- Ga2TcLi in I4/mmm: r²SCAN V/N 13.5 Å³ per atom
- WOI3 in Immm: HSE calculated bandgap 0.91 eV
- Cu2LiSi in Fm-3m: r²SCAN minimum principal-axis plasma energy ħω_p,min 7.76 eV, integrated solar absorptance A_sol of an optically flat surface 30 %, localized surface plasmon resonance quality factor −ε_1/ε_2 at 250 nm 0.45, reflectance R at λ = 250 nm 47 %, visible light transmittance of a film 10 nm thick 71 %, reflectivity difference ΔR between polarisations at λ = 250 nm 0 points
- MgCu4Sn-type Ni4MgPr: r²SCAN density 7.60 g/cm^3, E_compound − E_competing phases -29 meV/atom, total DOS at the Fermi energy 0.56 per eV per atom
- CuNb4Si in P4/mcc: r²SCAN V/N 16.2 Å³ per atom
- Hf2GaSbTe2 in P-4m2: r2SCAN+rVV10 E_compound − E_competing phases 12 meV/atom, total DOS at the Fermi energy 0.12 per eV per atom
- Bi2MoZr6 in P-62m: r²SCAN V/N 22.9 Å³ per atom
- YLiCSe in C2/m: r2SCAN+rVV10 V/N 17.5 Å³ per atom
- TcAgO3 in Pm-3m: r²SCAN transparency bandwidth above the lowest plasmon energy 0.00 eV, bandwidth of hyperbolic dispersion 0.00 eV, C*_ab 5, L* colour parameter 59, CIELAB a* 4, CIE 1976 colour parameter b* 3
- Ba2Mn2Sb2O in P63/mmc: r2SCAN+rVV10 conduction-band density of states effective mass 1.02 m0, lightest principal electron mass 0.39 m0, largest principal value of the conduction-band effective mass tensor 1.14 m0, splitting between the lowest and next conduction bands at the conduction band minimum 0.00 eV, hole density-of-states effective mass 1.85 m0, lowest hole effective mass in any crystal direction 0.65 m0
- BeCaB2O5 in I-4, gap: HSE06, wavelength: 589, thickness: 500: r2SCAN with independent particles and HSE06's gap, at long wavelengths zero-frequency IPA refractive index n(0) 1.50, IPA birefringence Δn(0) in the static limit 0.017
- TcLi2N3 in Cmc2_1: r²SCAN calculated Kane energy at the minimum direct band gap 0.21 eV
- Sn2Tc in I4/m: linear response in PBEsol λ_e-ph 0.35
- Pb3HfSiSe7 in P63: r²SCAN density 6.87 g/cm^3, E_compound − E_competing phases 32 meV/atom, cohesive energy 3.94 eV atom⁻¹
- Ni6SnSe2 in I4mm: r²SCAN density 8.37 g/cm^3, E_compound − E_competing phases 49 meV/atom, cohesive energy 4.22 eV atom⁻¹, total DOS at the Fermi energy 0.52 per eV per atom
- alpha-ZrNCl: r2SCAN+D4 density 3.90 g/cm^3, E_compound − E_competing phases 50 meV/atom